r2SCAN predicts that Be<sub>7</sub>Rh<sub>5</sub> in No. 71 has a unscreened plasma energy of free electrons of 5.26 eV, a least unscreened plasma energy over polarisations of 4.68 eV, a lowest plasmon of 23.50 eV, a sunlight absorbed by an opaque piece of 41 %, a daylight through a 10 nm film of 24 % and a width of hyperbolic range of 0.00 eV.
r2SCAN+rVV10 gives VAg<sub>3</sub>Se<sub>2</sub>S<sub>2</sub> in No. 35 an electron mass (along b) of 5.0 m_e, an electron mass (along a) of 5.4 m_e and an electron mass (along c) of 6.0 m_e.
r2SCAN predicts that Ag5Se2F2 in C2/m has a volume of 19.1 Å³ per atom.
r2SCAN+U gives AgCoIrO6 in P-31c an electrons per atom (filled shells, O 2p) of 4.8 and a band centre from the Fermi level (filled shells, O 2p) of -3.79 eV.
r2SCAN+U gives NaLi2Ni(CO3)(PO4) in P21 a field gradient Vzz (Na) of 1.16 ×10²¹ V/m², a field gradient's asymmetry (Na) of 0.92, a quadrupole coupling size (Na) of 2.91 MHz, a highest NQR line (Na) of 1.64 MHz, a field gradient Vzz (Ni) of 3.20 ×10²¹ V/m² and a field gradient's asymmetry (Ni) of 0.25.
r2SCAN predicts that Zr<sub>2</sub>SiP<sub>3</sub> in No. 115 has a unscreened plasma energy of free electrons of 4.11 eV, a least unscreened plasma energy over polarisations of 1.83 eV, a lowest plasmon of 19.23 eV, a sunlight absorbed by an opaque piece of 49 %, a daylight through a 10 nm film of 25 % and a width of hyperbolic range of 0.00 eV.
r2SCAN gives InAg<sub>6</sub>Ba<sub>2</sub> in No. 164 an interband ε2 (0.5 eV) of 63, an interband ε2 (0.75 eV) of 40, an interband ε2 (1 eV) of 32, an interband ε2 (1.25 eV) of 26, an interband ε2 (1.5 eV) of 21 and an interband ε2 (2 eV) of 15.
r2SCAN gives Sr<sub>3</sub>Ge<sub>2</sub>O<sub>7</sub> in No. 139 a mean Bader charge (Sr) of 1.60 e, a mean Bader charge (Ge) of 2.54 e and a mean Bader charge (O) of -1.41 e.
r2SCAN+U gives CrTi<sub>5</sub>P<sub>6</sub>O<sub>24</sub> in No. 1 an other spins edge below the valence band top of 1.96 eV and an other spins edge above the conduction band bottom of 0.98 eV.
r2SCAN predicts that CuEu<sub>2</sub>KS<sub>6</sub> in No. 70 has an elastic constant (C11) of 61.0 GPa, an elastic constant (C12) of 6.9 GPa, an elastic constant (C13) of 17.6 GPa, an elastic constant (C22) of 66.0 GPa, an elastic constant (C23) of 12.9 GPa and an elastic constant (C33) of 35.7 GPa.
r2SCAN shifted to the HSE06 gap gives ZnHgBaF<sub>6</sub> in No. 149 an onset of direct absorption at 1 per μm of 5.55 eV, a calculated onset above band gap of 0.58 eV, an onset of direct absorption at 10 per μm of 6.89 eV, a direct absorption at 589 nm of 0.00 per μm and an efficiency of an ideal solar cell 0.5 μm thick by direct absorption of 0.0 %.
r2SCAN+rVV10 predicts that C<sub>16</sub>H<sub>18</sub>N<sub>2</sub>O in No. 2 has a shear modulus of 4.9 GPa, a Young's modulus of 12.7 GPa, a Poisson ratio of 0.29, a density of 1.27 g/cm³, a hydrostatic bulk modulus of 9.6 GPa and a universal anisotropy index of 0.85.
r2SCAN gives HfMg in No. 59 a resistivity times mean free path along worst axis of 67.2 ×10⁻¹⁶ Ω m².
r2SCAN predicts that Ru<sub>6</sub>WSc<sub>5</sub> in No. 65 has a calculated band gap with spin-orbit coupling of 0.00 eV.
r2SCAN+U predicts that MoInO<sub>4</sub> in No. 14 has an electrons per atom (filled shells, In 5s) of 0.5, a band centre from the valence band top (filled shells, In 5s) of -6.04 eV, an electrons per atom (filled shells, In 5p) of 0.7, a band centre from the valence band top (filled shells, In 5p) of -4.61 eV, an electrons per atom (filled shells, Mo 4d) of 3.4 and a band centre from the valence band top (filled shells, Mo 4d) of -4.56 eV.
r2SCAN predicts that PtRhY<sub>2</sub> in No. 123 has a unscreened plasma energy of free electrons of 5.85 eV, a least unscreened plasma energy over polarisations of 5.67 eV, a lowest plasmon of 11.35 eV, a plasmonic quality −ε1/ε2 at 633 nm of 0.57, a sunlight absorbed by an opaque piece of 39 % and a daylight through a 10 nm film of 43 %.
r2SCAN gives Sc4Mg5Ag2 in P2/m a mean Bader charge (Sc) of 1.15 e and a mean Bader charge (Ag) of -2.30 e.
Experimentally, C (diamond, Fd-3m) has a hole mass of 1.1 m_e (single crystal, effective mass from Hall data, natural p-type, Hall measurements) and a hole mass of 0.75 m_e (300 K, density-of-states). r2SCAN+rVV10 predicts that rhombohedral C60 polymer (carbon) in No. 166 has a hole mass (in the ab plane) of 1.1 m_e and a hole mass (along c) of 1.1 m_e.
HSE06 predicts that HfMnNa<sub>2</sub>Te<sub>4</sub> in No. 10 has a calculated band gap of 0.69 eV.
r2SCAN gives Sr2Pt4CuSn3 in P-4m2 a width of hyperbolic range of 0.00 eV and a mean interband ε2 from 800 to 2500 nm of 31.
r2SCAN gives Ca2Ni4SbAs3 in P-4m2 a formation energy of -0.64 eV per atom.
r2SCAN predicts that Rh<sub>6</sub>YAs<sub>4</sub> in No. 187 has a colour CIELAB (L*) of 77, a colour CIELAB (a*) of -4, a colour CIELAB (b*) of 4 and a colour CIELAB (C*) of 5.
r2SCAN predicts that Rh<sub>3</sub>NiY<sub>2</sub>Ge<sub>4</sub> in No. 115 has a magnetisation of 0.065 T and a spin polarisation at Fermi level of -10 %.
r2SCAN gives VMoFe2 in P4/mmm an elastic constant (C11) of 271 GPa, an elastic constant (C12) of 101 GPa, an elastic constant (C13) of 126 GPa, an elastic constant (C33) of 262 GPa, an elastic constant (C44) of 97.0 GPa and an elastic constant (C66) of 83.5 GPa.